Formula & Space group & Functional & Result \\
\hline
HfPd2 & Fmmm & WC & N(E) within ~0.4 eV of EF 0.538 states/eV per atom \\
potassium carbonate & P6₃/mcm & DFT-LDA & theoretical minimum vertical band gap 3.888 eV \\